Calculated properties

monoclinic LaBO3 was studied in PET-OMat, on slabs that it relaxed and DFT didn't, where its ⟨γ⟩_Wulff (MLIP-only slab relaxation) equals 0.49 J/m^2, its fraction of the equilibrium crystal shape covered by its dominant {hkl} family, from slabs relaxed only with a machine-learning potential equals 67 %, its Wulff shape flatness (slabs relaxed with an MLIP only) equals 1.43, its elongation ratio of the Wulff construction (ML-potential-relaxed slabs, no DFT relaxation) equals 1.03 and its Wulff particle sphericity Ψ (slabs relaxed by MLFF only) equals 0.78. PtRhF5 in C2/c, No. 15 (face: (1 0 0)) was studied in PET-OMat, on slabs that it relaxed and DFT didn't, where its ⟨γ⟩_Wulff (MLIP-only slab relaxation) equals 0.61 J/m^2, its fraction of the equilibrium crystal shape covered by its dominant {hkl} family, from slabs relaxed only with a machine-learning potential equals 26 %, its Wulff shape flatness (slabs relaxed with an MLIP only) equals 1.32, its elongation ratio of the Wulff construction (ML-potential-relaxed slabs, no DFT relaxation) equals 1.37, its Wulff particle sphericity Ψ (slabs relaxed by MLFF only) equals 0.91 and its fraction of the equilibrium crystal shape covered by {100} facets, from slabs relaxed only with a machine-learned potential equals 20 %. ScGeTe in I4/mmm, No. 139 was studied in PET-OMat, on slabs that it relaxed and DFT didn't, where its ⟨γ⟩_Wulff (MLIP-only slab relaxation) equals 0.32 J/m^2, its fraction of the equilibrium crystal shape covered by its dominant {hkl} family, from slabs relaxed only with a machine-learning potential equals 49 %, its Wulff shape flatness (slabs relaxed with an MLIP only) equals 2.6, its elongation ratio of the Wulff construction (ML-potential-relaxed slabs, no DFT relaxation) equals 1 and its Wulff particle sphericity Ψ (slabs relaxed by MLFF only) equals 0.80. La2Os2I in P-6m2, No. 187 (face: (0 0 1)) was studied in PET-OMat, on slabs that it relaxed and DFT didn't, where its ⟨γ⟩_Wulff (MLIP-only slab relaxation) equals 0.45 J/m^2, its fraction of the equilibrium crystal shape covered by its dominant {hkl} family, from slabs relaxed only with a machine-learning potential equals 60 %, its Wulff shape flatness (slabs relaxed with an MLIP only) equals 3.96, its elongation ratio of the Wulff construction (ML-potential-relaxed slabs, no DFT relaxation) equals 1, its Wulff particle sphericity Ψ (slabs relaxed by MLFF only) equals 0.71 and its fraction of the equilibrium crystal shape covered by {001} facets, from slabs relaxed only with a machine-learned potential equals 60 %. Gd2CuO4 in I4/mmm was studied in PET-OMat, on slabs that it relaxed and DFT didn't, where its ⟨γ⟩_Wulff (MLIP-only slab relaxation) equals 0.89 J/m^2, its fraction of the equilibrium crystal shape covered by its dominant {hkl} family, from slabs relaxed only with a machine-learning potential equals 40 %, its Wulff shape flatness (slabs relaxed with an MLIP only) equals 1.35, its elongation ratio of the Wulff construction (ML-potential-relaxed slabs, no DFT relaxation) equals 1 and its Wulff particle sphericity Ψ (slabs relaxed by MLFF only) equals 0.91. ilmenite NaBiO3 in R-3 (face: (0 0 1)) was studied in PET-OMat, on slabs that it relaxed and DFT didn't, where its ⟨γ⟩_Wulff (MLIP-only slab relaxation) equals 0.46 J/m^2, its fraction of the equilibrium crystal shape covered by its dominant {hkl} family, from slabs relaxed only with a machine-learning potential equals 47 %, its Wulff shape flatness (slabs relaxed with an MLIP only) equals 2.98, its elongation ratio of the Wulff construction (ML-potential-relaxed slabs, no DFT relaxation) equals 1, its Wulff particle sphericity Ψ (slabs relaxed by MLFF only) equals 0.78 and its fraction of the equilibrium crystal shape covered by {001} facets, from slabs relaxed only with a machine-learned potential equals 47 %. K2ZnF4 in I4/mmm was studied in PET-OMat, on slabs that it relaxed and DFT didn't, where its ⟨γ⟩_Wulff (MLIP-only slab relaxation) equals 0.26 J/m^2, its fraction of the equilibrium crystal shape covered by its dominant {hkl} family, from slabs relaxed only with a machine-learning potential equals 45 %, its Wulff shape flatness (slabs relaxed with an MLIP only) equals 1.46, its elongation ratio of the Wulff construction (ML-potential-relaxed slabs, no DFT relaxation) equals 1 and its Wulff particle sphericity Ψ (slabs relaxed by MLFF only) equals 0.83. Nb4N5 in I4/m, No. 87 was studied in PET-OMat, on slabs that it relaxed and DFT didn't, where its ⟨γ⟩_Wulff (MLIP-only slab relaxation) equals 1.14 J/m^2, its fraction of the equilibrium crystal shape covered by its dominant {hkl} family, from slabs relaxed only with a machine-learning potential equals 56 %, its Wulff shape flatness (slabs relaxed with an MLIP only) equals 1.04, its elongation ratio of the Wulff construction (ML-potential-relaxed slabs, no DFT relaxation) equals 1 and its Wulff particle sphericity Ψ (slabs relaxed by MLFF only) equals 0.84.